Computed values

r²SCAN with half a core hole gives a hydroxyl's O at interstitial H (charge +1) in amorphous In-Ga-Zn oxide (In:Ga:Zn = 1:1:4) (remark: such values missed their lab check; a learned potential made the glass; most sites include a lasting rearrangement of the glass) a variability (1 SD) of the shift in the intensity-weighted mean energy of the O K-edge absorption across 23 sites of 0.23 eV, a site-averaged oxygen K-edge X-ray absorption centroid shift (4 sites bonded to 1 gallium and 2 zinc atoms, each referenced to the same atom without the defect) of 1.34 eV, a site-averaged oxygen K-edge X-ray absorption centroid shift (6 sites bonded to 1 indium and 2 zinc atoms, each referenced to the same atom without the defect) of 1.48 eV and a shift of the O K-edge absorption centroid relative to the same atom without the defect, mean over the 5 sites bonded to 3 Zn of 1.20 eV.